Calculated properties

MACE-MPA-0 (machine-learned potential) run on FePtCuNi2 [Cm, #8], R3m ordering, 20% unlike pairs finished: energy relative to the Pm order with 47% unlike pairs = 22.49 meV/atom